Task: estimate the r²SCAN result for a Ga atom (bonded to 6 O at 1.87 to 2.33 Å) in non-crystalline In-Ga oxide of metal composition In:Ga = 1:1 (pristine structure from quench run 4) (remark: such values missed their lab check; a learned potential made the glass; the sign means little, as η is near 1).
Answer: ⁷¹Ga quadrupole coupling C_Q (eQV_zz/h) 15.3 MHz and EFG asymmetry parameter η 0.91

Task: estimate the r2SCAN+rVV10 result for the reaction InCH3(g) → InCH3* (adsorption of a growth species) on H-covered AlN(000-1) (H on three top atoms in four, 1.00 nm² cell) (remark: its k-points omit Γ, so the gap may be too wide).
Answer: highest occupied level of the slab (before adsorption, relative to vacuum) -4.28 eV, lowest unoccupied level of the slab (before adsorption, relative to vacuum) -0.70 eV, highest occupied level of the slab (with the molecule adsorbed, relative to vacuum) -4.37 eV and lowest unoccupied level of the slab (with the molecule adsorbed, relative to vacuum) -2.26 eV

Task: estimate the harmonic transition-state theory on optB88-vdW//rev-vdW-DF2 result for the reaction AlFI* → AlI* + F* on Al/Co-terminated CoAl(110) (remark: the same calculation in rev-vdW-DF2 missed its lab check on barriers).
Answer: log10 of the reverse rate constant in s⁻¹ at 300 °C, per site at unit coverages 11.7

Task: estimate the LDA result for Hf0.5Zr0.5O2 (polar orthorhombic Pca2₁) doped with Ga on 6.25% of the cation sublattice and charge-balanced by vacancies on 1.56% of O sites (film orientation (001), biaxial strain 0%, alloy model: one Hf15Zr15Ga2O63 SQS, domain state: single, tensor axes: 1 = long axis, 3 = P direction from the fluorite reference) (remark: not checked against measurements).
Answer: piezoelectric stress coefficient e33 -1.22 C m⁻², piezoelectric stress coefficient e31 -0.75 C m⁻², piezoelectric stress coefficient e32 -1.40 C m⁻², piezoelectric stress coefficient e15 -0.10 C m⁻² and piezoelectric stress coefficient e24 0.99 C m⁻²

Task: estimate the RPBE on rescaled rev-vdW-DF2 geometries result for W in place of one Al atom 1.1 Å below the Al-terminated Al3Ti(110) surface (remark: the same calculation in rev-vdW-DF2 missed its lab check on pure metals).
Answer: E_f(W_Al) with respect to solid W and Al 0.90 eV and energy of the impurity at this site relative to the same kind of site 4.0 Å deep (negative means more stable here) -0.18 eV

Task: estimate the r²SCAN result for the Si site occupied by Ti in a stack of amorphous SiO2 between two TiN(001) contacts with an extra 1.7 O per nm² (distance to the outermost electrode plane 2.1 Å, interface 1, neighbours: 1 N, 3 O, sheet density 8.6×10¹³ cm⁻²) (remark: one site in one model).
Answer: ΔN_Bader of the electrode due to the defect (positive for electrons gained) -0.53, nearest-neighbour distance of the Ti atom (Ti–O) 1.85 angstrom and titanium Bader charge 2.10 e

Task: estimate the transition-state theory on ωB97M-V//r2SCAN+rVV10 result for the reaction Ru(C5H5)* + H2 → RuH* + CpH on amorphous SiO2 with 4.1 OH per nm², carrying the product of O-H* + RuCp2 → O-Ru(C5H5)* + CpH (at a gas pressure of 10 Pa, in a 1.45 nm² simulation cell) (remark: not checked against measurements; one patch of a glass that a learned potential made; the precursor's own reaction is doubtful; the slab has a lower form).
Answer: Ea for desorption of the gaseous product (Arrhenius, 250 °C) 3.37 eV and log10 of the rate coefficient for desorption of the gaseous product in s⁻¹ at 250 °C -13.8

Q: What does r2SCAN+rVV10 give for oxygen vacancy near the a-SiO2/a-InGaZnO4 interface (model 2) (1.8 Å into the amorphous SiO2 from interface 1, total charge 0, reaction: Si-Si + HCl → Si-Cl + H-Si) (remark: one path at one site in one model; may include a change elsewhere in the stack; not checked against measurements)?
A: The activation barrier in the forward direction is 0.34 eV, the Ea,rev is 3.58 eV and the reaction energy, ΔE is -3.24 eV.